First-principles data

| formula | space group | method | result |
|---|---|---|---|
| In8SnPb | C2/m | DFT (PBEsol) | density of states within about 0.4 eV of the Fermi level 0.460 states/eV per atom; shear modulus (Hill average) 7.42 GPa; Young's modulus (Hill average) 21.09 GPa; highest zone-centre vibration of the computed cell 113.6 cm⁻¹; energy of mixing from In4Sn and In4Pb in the C2/m structure 1.179 meV/atom; Poisson's ratio (Hill average) 0.422 |
| TaRuAs | F-43m, cubic | B3PW91 | calculated band gap 1.70 eV |